Calculated properties

Task: estimate the DFT (PBEsol) result for rutile TiO2 ((111) film at 0% biaxial strain, space group I212121, the ideal rutile cell's axes a ≤ b) (remark: the same calculation in PBEsol on the r2SCAN+rVV10 structure missed its lab check; its symmetry isn't settled).
Answer: ε∞ along a 7.29, high-frequency dielectric constant along b 7.29 and ε∞ (E ∥ c) 8.80

Q: What does PBEsol on r²SCAN+rVV10 geometries give for anatase TiO2 with 3 Sc for Ti and 1 interstitial Sc in 12 formula units (lowest arrangement found, stress-free, space group P1, the ideal anatase cell's axes a ≤ b) (remark: this method missed its lab check)?
A: The ε∞ along a is 5.84, the high-frequency dielectric constant along b is 5.59 and the ε∞ (E ∥ c) is 5.43.

Q: What does PBEsol on r²SCAN+rVV10 geometries give for the perovskite phase of KNbO3 ((001)-oriented film under -3% biaxial strain, space group P4mm, pseudocubic setting with a ≤ b) (remark: this method missed its lab check)?
A: The ε∞ along a is 5.76, the high-frequency dielectric constant along b is 5.76 and the ε∞ (E ∥ c) is 4.49.

Q: What does PBEsol on r²SCAN+rVV10 geometries give for perovskite SrTiO3 with 1 Sr vacancy and 1 O vacancy in 8 formula units (lowest arrangement found, stress-free, space group Cm, pseudocubic axes a ≤ b ≤ c) (remark: this method missed its lab check)?
A: The ε∞ along a is 5.96, the high-frequency dielectric constant along b is 5.96 and the ε∞ (E ∥ c) is 5.81.

Task: estimate the DFT-LDA result for In/Cl co-substituted rutile TiO2 (1 Ti-site In and 1 O-site Cl per 8 f.u.) (lowest-energy configuration found, relaxed to zero stress, space group Cm, parent rutile axes with a ≤ b) (remark: the same calculation in PBEsol on the r2SCAN+rVV10 structure missed its lab check).
Answer: ε∞ along a 6.49, high-frequency dielectric constant along b 6.42 and ε∞ (E ∥ c) 7.34

Q: What does DFT (PBEsol) give for Mg-substituted rutile TiO2 (8-f.u. supercell, 1 Mg_Ti, 1 oxygen vacancy) (lowest-energy configuration sampled, (110) thin film at +2% biaxial epitaxial strain, space group P1, axes referred to ideal rutile with a ≤ b) (remark: the same calculation in PBEsol on the r2SCAN+rVV10 structure missed its lab check; for one orientation of the dopants)?
A: The ε∞ along a is 5.73, the high-frequency dielectric constant along b is 5.92 and the ε∞ (E ∥ c) is 6.62.

Task: estimate the DFT-LDA result for a periodic stack of TiO2 and SiO2 (100) layers sharing one rutile lattice (7 cation planes alternating with 1, zero external stress, symmetry P2/m, a, b, c directions of undistorted rutile) (remark: the same calculation in PBEsol on the r2SCAN+rVV10 structure missed its lab check).
Answer: ε∞ along a 6.74, high-frequency dielectric constant along b 6.76 and ε∞ (E ∥ c) 8.32

Q: What does DFT-LDA give for the perovskite phase of SrZrO3 ((001)-oriented film under -1% biaxial strain, space group P21/m, pseudocubic setting with a ≤ b) (remark: the same calculation in PBEsol on the r2SCAN+rVV10 structure missed its lab check)?
A: The ε∞ along a is 4.67, the high-frequency dielectric constant along b is 4.64 and the ε∞ (E ∥ c) is 4.68.

Q: What does PBEsol on r²SCAN+rVV10 geometries give for the perovskite phase of SrSnO3 (film orientation: (111), biaxial strain: -2%, SG: P21/c, axes: pseudocubic, a ≤ b ≤ c) (remark: this method missed its lab check)?
A: The ε∞ along a is 4.34, the high-frequency dielectric constant along b is 4.36 and the ε∞ (E ∥ c) is 4.36.

Task: estimate the DFT (PBEsol) result for rutile TiO2 with 2 La for Ti and 1 O vacancy in 12 formula units (lowest arrangement found, stress-free, space group P1, the ideal rutile cell's axes a ≤ b) (remark: the same calculation in PBEsol on the r2SCAN+rVV10 structure missed its lab check; the rutile cell is probably only metastable; the rutile cell is partly reconstructed; the rutile cell can't hold a distortion that may lower it).
Answer: ε∞ along a 5.81, high-frequency dielectric constant along b 6.14 and ε∞ (E ∥ c) 6.34

Q: What does DFT-LDA give for Ga/F co-doped SrTiO3 perovskite (1 Ga replacing Ti and 1 F replacing O per 4 f.u.) (lowest-energy configuration found, zero stress, space group Pm, pseudocubic axes with a ≤ b ≤ c) (remark: the same calculation in PBEsol on the r2SCAN+rVV10 structure missed its lab check)?
A: The ε∞ along a is 5.47, the high-frequency dielectric constant along b is 5.43 and the ε∞ (E ∥ c) is 5.12.

Task: estimate the DFT-LDA result for rutile TiO2 with 1 La for Ti and 1 P for Ti in 8 formula units (lowest arrangement found, stress-free, space group P1, the ideal rutile cell's axes a ≤ b) (remark: the same calculation in PBEsol on the r2SCAN+rVV10 structure missed its lab check; the rutile cell is partly reconstructed).
Answer: ε∞ along a 4.90, high-frequency dielectric constant along b 5.35 and ε∞ (E ∥ c) 5.88

Task: estimate the DFT-LDA result for anatase-phase TiO2 doped with 1 Ti-site and 1 interstitial Mg per 8-formula-unit cell (lowest-energy configuration found, zero stress, space group P1, axes of the ideal anatase cell with a ≤ b) (remark: the same calculation in PBEsol on the r2SCAN+rVV10 structure missed its lab check).
Answer: ε∞ along a 6.23, high-frequency dielectric constant along b 5.94 and ε∞ (E ∥ c) 5.57

Q: What does PBEsol on r²SCAN+rVV10 geometries give for a (110) superlattice of rock-salt MgO and BeO (4 and 2 cation planes in turn, stress-free, space group P21, pseudocubic axes a ≤ b) (remark: this method missed its lab check)?
A: The ε∞ along a is 3.13, the high-frequency dielectric constant along b is 3.09 and the ε∞ (E ∥ c) is 3.12.

Task: estimate the DFT (PBEsol) result for rutile-phase TiO2 ((100) film strained 50% of the way to the lattice of IrO2, space group Pnn2, the ideal rutile cell's axes) (remark: the same calculation in PBEsol on the r2SCAN+rVV10 structure missed its lab check; functionals give different space groups).
Answer: ε∞ along a 7.35, high-frequency dielectric constant along b 7.29 and ε∞ (E ∥ c) 7.96

Q: What does DFT-LDA give for the layered Ruddlesden-Popper perovskite Ba3Ti2O7 ((001) film at 0% biaxial strain, space group Fmm2, the ideal Ruddlesden-Popper cell's axes a ≤ b) (remark: the same calculation in PBEsol on the r2SCAN+rVV10 structure missed its lab check)?
A: The ε∞ along a is 5.75, the high-frequency dielectric constant along b is 5.75 and the ε∞ (E ∥ c) is 5.50.

Task: estimate the DFT (PBEsol) result for a rutile TiO2 supercell (8 formula units) containing 2 interstitial H plus 1 Mg substituting for Ti (lowest-energy configuration found, relaxed to zero stress, space group Cm, parent rutile axes with a ≤ b) (remark: the same calculation in PBEsol on the r2SCAN+rVV10 structure missed its lab check).
Answer: ε∞ along a 5.97, high-frequency dielectric constant along b 6.04 and ε∞ (E ∥ c) 7.07

Q: What does PBEsol on r²SCAN+rVV10 geometries give for anatase-type TiO2 containing 2 interstitial Li and 2 Ti-site Ga for every 8 formula units (lowest-energy config. found, stress = 0, SG P-1, ideal anatase axes, a ≤ b) (remark: this method missed its lab check)?
A: The ε∞ along a is 6.18, the high-frequency dielectric constant along b is 5.82 and the ε∞ (E ∥ c) is 5.55.

Task: estimate the DFT-LDA result for a rutile TiO2 supercell (8 formula units) containing 2 interstitial Li plus 2 Al substituting for Ti (lowest in energy of the arrangements tried, relaxed to σij = 0, C2 space group, indexed on the ideal rutile cell with a ≤ b) (remark: the same calculation in PBEsol on the r2SCAN+rVV10 structure missed its lab check).
Answer: ε∞ along a 5.51, high-frequency dielectric constant along b 5.56 and ε∞ (E ∥ c) 6.57

Q: What does PBEsol on r²SCAN+rVV10 geometries give for a rutile TiO2 supercell (8 formula units) containing 2 interstitial H plus 2 Sc substituting for Ti (lowest in energy of the arrangements tried, relaxed to σij = 0, P1 space group, indexed on the ideal rutile cell with a ≤ b) (remark: this method missed its lab check)?
A: The ε∞ along a is 5.83, the high-frequency dielectric constant along b is 5.86 and the ε∞ (E ∥ c) is 6.60.

Task: estimate the PBEsol on r²SCAN+rVV10 geometries result for the perovskite phase of LaAlO3 ((001)-oriented film under 0% biaxial strain, space group C2/c, pseudocubic setting with a ≤ b) (remark: this method missed its lab check; its symmetry isn't settled).
Answer: ε∞ along a 4.81, high-frequency dielectric constant along b 4.81 and ε∞ (E ∥ c) 4.81

Task: estimate the DFT-LDA result for TiO2 (rutile phase, 8-f.u. supercell, 1 Ti replaced with Sn) (coherent epitaxial (101) film on RuO2 substrate, space group P-1, parent rutile axes) (remark: the same calculation in PBEsol on the r2SCAN+rVV10 structure missed its lab check; for one orientation of the dopants).
Answer: ε∞ along a 7.12, high-frequency dielectric constant along b 6.89 and ε∞ (E ∥ c) 8.07

Q: What does DFT (PBEsol) give for the 8-formula-unit anatase TiO2 cell containing 2 Y_Ti and 2 F_O (lowest-energy config. found, stress = 0, SG P-1, ideal anatase axes, a ≤ b) (remark: the same calculation in PBEsol on the r2SCAN+rVV10 structure missed its lab check; the anatase cell is partly reconstructed)?
A: The ε∞ along a is 5.09, the high-frequency dielectric constant along b is 5.64 and the ε∞ (E ∥ c) is 5.35.

Task: estimate the DFT (PBEsol) result for a (001) superlattice of rock-salt MgO and BeO (2 and 2 cation planes in turn, stress-free, space group P4/nmm, pseudocubic axes a ≤ b) (remark: the same calculation in PBEsol on the r2SCAN+rVV10 structure missed its lab check; the rock-salt cell is probably only metastable; the structure is a saddle, not a minimum).
Answer: ε∞ along a 3.55, high-frequency dielectric constant along b 3.55 and ε∞ (E ∥ c) 3.37

Task: estimate the PBEsol on r²SCAN+rVV10 geometries result for Ruddlesden-Popper Ba4Hf3O10 (stress-free, space group I4/mmm, the ideal Ruddlesden-Popper cell's axes a ≤ b) (remark: this method missed its lab check).
Answer: ε∞ along a 4.58, high-frequency dielectric constant along b 4.58 and ε∞ (E ∥ c) 4.61

Q: What does DFT-LDA give for MgO in the rock-salt structure with Ca occupying 1 of the 16 Mg sites in the cell (stress-free, space group Im-3m, pseudocubic axes a ≤ b ≤ c) (remark: the same calculation in PBEsol on the r2SCAN+rVV10 structure missed its lab check)?
A: The ε∞ along a is 3.19, the high-frequency dielectric constant along b is 3.19 and the ε∞ (E ∥ c) is 3.19.

Task: estimate the DFT-LDA result for the perovskite phase of CdTiO3 (stress-free, space group Pna21, pseudocubic axes a ≤ b ≤ c) (remark: the same calculation in PBEsol on the r2SCAN+rVV10 structure missed its lab check).
Answer: ε∞ along a 7.27, high-frequency dielectric constant along b 7.27 and ε∞ (E ∥ c) 7.04

Q: What does DFT (PBEsol) give for the perovskite phase of SmScO3 (SG Pnma, σij = 0, pseudocubic a ≤ b ≤ c) (remark: the same calculation in PBEsol on the r2SCAN+rVV10 structure missed its lab check)?
A: The ε∞ along a is 4.72, the high-frequency dielectric constant along b is 4.98 and the ε∞ (E ∥ c) is 4.98.

Q: What does DFT (PBEsol) give for anatase-type TiO2 containing 1 interstitial H and 1 Ti-site Ga for every 8 formula units (lowest-energy configuration found, zero stress, space group P1, axes of the ideal anatase cell with a ≤ b) (remark: the same calculation in PBEsol on the r2SCAN+rVV10 structure missed its lab check)?
A: The ε∞ along a is 6.51, the high-frequency dielectric constant along b is 6.26 and the ε∞ (E ∥ c) is 5.77.

Q: What does DFT (PBEsol) give for perovskite SrTiO3 with 3 Sr replaced by Ba in a supercell of 4 formula units (lowest arrangement found, (111) film at 0% biaxial strain, space group Pm, pseudocubic axes a ≤ b ≤ c) (remark: the same calculation in PBEsol on the r2SCAN+rVV10 structure missed its lab check; for one orientation of the dopants)?
A: The ε∞ along a is 6.11, the high-frequency dielectric constant along b is 6.01 and the ε∞ (E ∥ c) is 6.01.

Q: What does PBEsol on r²SCAN+rVV10 geometries give for Y/Al co-doped SrTiO3 perovskite (6 Y replacing Sr and 6 Al replacing Ti per 8 f.u.) (stress-free crystal modeled by one SQS with Pm symmetry, pseudocubic lattice constants a ≤ b ≤ c) (remark: this method missed its lab check)?
A: The ε∞ along a is 4.65, the high-frequency dielectric constant along b is 4.70 and the ε∞ (E ∥ c) is 4.58.

Q: What does r²SCAN+rVV10 give for the perovskite phase of NdScO3 (SG Pnma, σij = 0, pseudocubic a ≤ b ≤ c) (remark: not checked against measurements; from finite fields, so perhaps 2-3% low)?
A: The ε∞ along a is 4.40, the high-frequency dielectric constant along b is 4.61 and the ε∞ (E ∥ c) is 4.61.